Computed values

A two-dimensional (2D) nanosheet of orthorhombic GeSe (4L) was studied in DFT-LDA (remark: doubtful), where its cleavage energy equals 0.4 J/m2.

Au replacing Cu (Au_Cu) in Cu1 Mg3 O4 (Pm-3m, #221) (1 of 4 replaced) was studied in vdW-DF-C09 (remark: doubtful: it includes the strain energy of another functional's geometry), where its substitution energy equals 2.4 eV.